Calculated properties

formula	symmetry	case	theory	result
Cd2PtAg	Pmmm	-	DFT-PBEsol	bulk modulus 127 GPa
Cs2LiAg3F6	C2	lattice fixed to that of Cs2Na3LiF6	r²SCAN+D4	calculated smallest direct gap 2.099 eV
Sc3ZrAs2	P-4m2	-	DFT (r2SCAN)	density of states within about 0.2 eV of the Fermi level 0.720 states/eV per atom; Drude plasma energy (mean over directions) 2.999 eV; Drude plasma energy (in the basal plane) 3.433 eV; Drude plasma energy (along c) 1.846 eV; resistivity times mean free path, ρλ (mean over directions) 18.50 10⁻¹⁶ Ω m²; resistivity times mean free path, ρλ (in the basal plane) 14.34 10⁻¹⁶ Ω m²
CoPt3Si8	Pm-3m	-	vdW-DF2	lowest optical phonon at the zone centre (negative if imaginary) 83.98 cm⁻¹